| compound | symmetry | theory | result |
|---|---|---|---|
| RbK2SbBr6 | R3 | GGA-PBEsol | lattice constant a 8.068 Å; lattice constant c 20.76 Å |
| MgY3C | Pm-3m | r²SCAN | lattice constant a 4.994 Å |
| Cs2TlSb | Imm2 | r²SCAN | lattice constant a 4.654 Å; lattice constant b 6.362 Å; lattice constant c 12.39 Å; density 5.357 g/cm³; mean distance to the nearest neighbour 3.460 Å; shortest distance between two atoms 2.995 Å |
| PdZn8 | I4/mmm | r²SCAN | lattice constant a 8.159 Å; lattice constant c 3.757 Å |